{"formula": "MgO", "sg": "Fm-3m", "case": "Ag on Mg's site, charge +1, spin 1, about Oh symmetry, nucleus: Mg with 6 O at 2.08 to 2.13 Å, 3.01 Å from the atom with the most spin, mean of 12 alike", "xc": "PBEsol on HSE06 geometries", "Voronoi atomic spin population ρ [electrons]": -0.002}
{"formula": "2H-aluminum nitride", "case": "Se_N defect, charge 0, spin 1/2, about Cs symmetry, nucleus: Al with 3 N at 1.88 to 1.89 Å, 1 Se at 2.36 Å and 2 Al at 2.62 to 2.64 Å, with the most spin", "xc": "r²SCAN on HSE06 geometries", "Voronoi atomic spin population ρ [electrons]": 0.285}